Crystal & Space group & Case & Method & Remark & Result \\
\hline
hexagonal lanthana & - & Al-O pair (Al$_\text{La}$–O$_\text{i}$), most stable configuration of each charge state & HSE06 & the pair may not be bound; not checked against measurements & defect relaxation volume for q = 0 -2.7 Å³; formation energy sensitivity to equibiaxial tensile strain in the (001) plane for the defect with charge 0, ∂E$_{form}$/∂ε 189 meV/%; minimum ∂E$_{form}$/∂ε over orientations, uniaxial tension along [100] with lateral relaxation, charge state 0 -47 meV/%; highest slope of formation energy vs. tensile strain among defect orientations, uniaxial stress along [100], charge 0 72 meV/% \\
wurtzite GaN & P63mc & Ge on N's site, in its lowest form at each charge & DD-r2SCAN & not checked against measurements & relaxation volume ΔV$_{rel}$ of the +1 charge state, Fermi energy at the valence band edge 17.6 Å³; V$_{rel}$ (q = +1, E$_F$ = CBM) 23.6 Å³; dE_f/dε_∥ ((001) biaxial strain, tension positive, charge state +1, E$_F$ = E$_{VBM}$) -276 meV/%; dE_f/dε (uniaxial stress ∥ [100], tensile ε > 0, q = +1, E$_F$ = E$_{VBM}$) -93 meV/% \\
alpha-MoSi2 & I4/mmm & Al on Si's site & r2SCAN & not checked against measurements & trace of the relaxation volume tensor 1.9 Å³; biaxial strain coefficient of the formation energy, (001) plane, tensile strain positive 19 meV/%; strain derivative of the defect formation energy under uniaxial tension along [100] 7 meV/% \\
beta-gallium(III) oxide & - & Ge-vacancy pair (Ge$_\text{Ga}$–V$_\text{O}$), most stable configuration of each charge state & HSE06 & not checked against measurements & relaxation volume ΔV$_{rel}$ of the +1 charge state, Fermi energy at the valence band edge -3.0 Å³; V$_{rel}$ (q = +1, E$_F$ = CBM) 4.4 Å³; dE_f/dε_∥ ((001) biaxial strain, tension positive, charge state +1, E$_F$ = E$_{VBM}$) 77 meV/%; dE_f/dε (uniaxial stress ∥ [100], tensile ε > 0, q = +1, E$_F$ = E$_{VBM}$) -58 meV/% \\
alpha-Al2O3 & R-3c & interstitial Na, in the lowest form on its migration path & r2SCAN & not checked against measurements & relaxation volume ΔV$_{rel}$ of the +1 charge state, Fermi energy at the valence band edge 10.1 Å³; V$_{rel}$ (q = +1, E$_F$ = CBM) 18.1 Å³ \\
fcc gold & - & In substitutional (In$_\text{Au}$) & PBEsol & this method missed its lab check & trace of the relaxation volume tensor 3.4 Å³; biaxial strain coefficient of the formation energy, (111) plane, tensile strain positive -23 meV/%; strain derivative of the defect formation energy under uniaxial tension along [100] -3 meV/% \\
intermetallic Mo3Al & Pm-3n & Al-site Cl & r2SCAN & - & ΔV$_{rel}$, 216-site supercell 2.4 Å³; separation between the defect atom and its nearest Mo neighbour 2.44 angstrom; distance of the Cl defect atom from the centre of its site 0.44 angstrom \\
monoclinic zirconium dioxide & #14 & Rh at the Zr position (Rh$_\text{Zr}$), most stable configuration of each charge state & r2SCAN & not checked against measurements & defect relaxation volume for q = 0 -1.0 Å³ \\
B4 zinc oxide & - & N-vacancy pair (N$_\text{O}$–V$_\text{O}$), most stable configuration of each charge state & HSE06 & not checked against measurements & relaxation volume ΔV$_{rel}$ of the -1 charge state, Fermi energy at the valence band edge -6.3 Å³; V$_{rel}$ (q = -1, E$_F$ = CBM) -8.9 Å³; dE_f/dε_∥ ((001) biaxial strain, tension positive, charge state -1, E$_F$ = E$_{VBM}$) 87 meV/%; strain derivative of the defect formation energy for uniaxial stress along [100] (tensile strain positive), charge state -1, E$_F$ at the VBM, minimum over defect orientations 22 meV/%; upper limit over orientations of the formation energy vs. tensile strain slope, uniaxial stress along [100], charge -1, Fermi energy at the valence band edge 30 meV/% \\
o-hafnia & #29 & interstitial Mn atom (Mn$_\text{i}$), in the lowest-energy configuration along its migration path & r2SCAN & a rival form or path lies close; not checked against measurements & defect relaxation volume for q = 0 9.9 Å³ \\
Ni$_5$Al$_3$ & #65 & Ni vacancy (V$_\text{Ni}$), Ni 4e site, a < b & r2SCAN & - & ΔV$_{rel}$, 192-site supercell -2.6 Å³; distance from the vacancy to the nearest Al atom 2.36 angstrom \\
2H-aluminum nitride & - & Cr at the Al position (Cr$_\text{Al}$), most stable configuration of each charge state & DD-r2SCAN & not checked against measurements & relaxation volume ΔV$_{rel}$ of the +1 charge state, Fermi energy at the valence band edge 0.7 Å³; V$_{rel}$ (q = +1, E$_F$ = CBM) 7.7 Å³; dE_f/dε_∥ ((001) biaxial strain, tension positive, charge state +1, E$_F$ = E$_{VBM}$) 72 meV/%; dE_f/dε (uniaxial stress ∥ [100], tensile ε > 0, q = +1, E$_F$ = E$_{VBM}$) 26 meV/% \\
cobalt disilicide & #225 & off-center O_Si & r2SCAN & - & ΔV$_{rel}$, 192-site supercell 3.2 Å³; separation between the defect atom and its nearest Si neighbour 1.65 angstrom; distance of the O defect atom from the centre of its site 1.12 angstrom; Bader charge on the O point-defect atom -1.43 e \\
zinc-blende indium phosphide & #216 & As at the In position (As$_\text{In}$), most stable configuration of each charge state & DD-r2SCAN & - & defect relaxation volume for q = 0 0.7 Å³; formation energy sensitivity to equibiaxial tensile strain in the (001) plane for the defect with charge 0, ∂E$_{form}$/∂ε -3 meV/%; formation energy change per unit tensile strain under [110] uniaxial stress, defect charge 0 -1 meV/% \\
CsCl-type ruthenium aluminide & - & In at the Ru position (In$_\text{Ru}$) & RPBE & not checked against measurements & trace of the relaxation volume tensor 8.6 Å³; biaxial strain coefficient of the formation energy, (001) plane, tensile strain positive -110 meV/%; strain derivative of the defect formation energy under uniaxial tension along [100] -38 meV/% \\
bromellite (beryllium oxide) & - & vacancy-H pair (V$_\text{O}$–H$_\text{i}$), most stable configuration of each charge state & HSE06 & not checked against measurements & relaxation volume ΔV$_{rel}$ of the -1 charge state, Fermi energy at the valence band edge 3.5 Å³; V$_{rel}$ (q = -1, E$_F$ = CBM) -4.5 Å³; dE_f/dε_∥ ((001) biaxial strain, tension positive, charge state -1, E$_F$ = E$_{VBM}$) -115 meV/%; strain derivative of the defect formation energy for uniaxial stress along [100] (tensile strain positive), charge state -1, E$_F$ at the VBM, minimum over defect orientations -62 meV/%; upper limit over orientations of the formation energy vs. tensile strain slope, uniaxial stress along [100], charge -1, Fermi energy at the valence band edge -34 meV/% \\